DFT results

r²SCAN+rVV10 run on clean In0.5Ga0.5As(110) surface, etch step *AsH + HF(g) → F (on 1 In) + *AsH-H (HF splitting its H-F bond; once the site has reacted with 1 HF), A_cell = 1.46 nm² (remark: the alloy is an ordered stand-in; the saddle covers only a later part of the step; charges from the smooth valence density) finished: q_Bader(reacting In) at the TS = 1.20 e, q_Bader(reacting As) at the TS = -0.15 e, q_Bader(reacting F) at the TS = -0.72 e, q_Bader(reacting H) at the TS = 0.23 e